Calculated properties

(112̄0) SrCu₂Sn surface in R3̄m, No. 166, 4.4 Å film | r²SCAN | EA: 3.4 eV
Ta₂MnRu in P4/mmm, No. 123 | optPBE-vdW | net magnetization: 0.0 Bohr magnetons per atom
Sr₂FeTaO₆ in P2₁/c, No. 14 | TASK (remark: not the ground state) | largest local spin magnetic moment μ_spin: 4.256 Bohr magnetons
(112̄0) TiMoC surface in R3m, No. 160, 7.5 Å film | r2SCAN+SOC | work function: 3.3 eV
HfVMo₁₄ in Cmmm, No. 65, neutral molybdenum vacancy (site 6 of 6), 32-atom cell, from the pure elements | r²SCAN | formation energy: 3.3 eV
K2PbHgCl6 in R3, Sr substituting for K (site 2 of 2), 1 in 6 | HSE | calculated largest eigenvalue gap in the neighborhood of the Fermi level: 1.278 eV | calculated occupied-unoccupied gap: 0.933 eV | net μ_spin per cell: 1 Bohr magnetons | largest local spin magnetic moment μ_spin: 0.456 Bohr magnetons
Sc₄AuAg₂In in R3̄m, No. 166 | HSEsol | electronic DOS in a window of about ±0.4 eV centered on the Fermi energy: 0.533 states/eV per atom
Ba₂In₃Bi₂ in C2/m, No. 12 | optB88-vdW | electronic DOS in a window of about ±0.2 eV centered on the Fermi energy: 0.445 states/eV per atom
Cd2MgZn5Te8 in Cm | r²SCAN | CBM effective mass: 0.12 m₀
Zn₄Cu₃Ag in R3̄m, No. 166 | r²SCAN | electronic DOS in a window of about ±0.4 eV centered on the Fermi energy: 0.258 states/eV per atom | ΔE_mix vs. Fd3̄m ZnAg and Fd3̄m ZnCu: 29.26 meV per atom
CsSbF₄ (cesium tetrafluoroantimonate(III)) in C2, No. 5, (1 0 0) surface plane, 15.1 Å film | mBEEF | EA: 2.4 eV
(1 1 0) Ti₂WAl surface in P4/mmm, No. 123, 4.6 Å film | GGA-PBEsol | surface energy σ: 2.4 J m-2